Computed values

Y2UPuO8 [Pmmm]
functional: r²SCAN
site moments (U): 0.07 μB
site moments (Pu): 3.62 μB

FrAmO2 [P63/mmc]
functional: r²SCAN
site moments (Am): 5.50 μB
site moments (O): -0.06 μB